According to spin-polarised G₀W₀@r2SCAN, CuPdO2 (Pmna) (start: r²SCAN) has an E(lowest empty d) − E_CBM (G0W0, r2SCAN starting point) of 0.00 eV.
At the spin-polarised G₀W₀@r2SCAN level, Pb2CoTeO6 (P21/c) (start: r²SCAN) shows an E(lowest empty d) − E_CBM (G0W0, r2SCAN starting point) of 0.00 eV.
At the spin-polarised G₀W₀@r2SCAN level, TiFeBiPbO6 (R3) (start: r²SCAN) shows an E(lowest empty d) − E_CBM (G0W0, r2SCAN starting point) of 0.00 eV.
According to spin-polarised G₀W₀@r2SCAN, wolframite-type iron orthovanadate (P2/c) (start: r²SCAN) has an E(lowest empty d) − E_CBM (G0W0, r2SCAN starting point) of 0.00 eV.
At the spin-polarised G₀W₀@r2SCAN level, VMg3S4 (Pm-3m) (start: r²SCAN) shows an E(lowest empty d) − E_CBM (G0W0, r2SCAN starting point) of 0.00 eV.
According to spin-polarised G₀W₀@r2SCAN, MnGe2O6 (P42/mnm) (start: r²SCAN) has an E(lowest empty d) − E_CBM (G0W0, r2SCAN starting point) of 0.00 eV.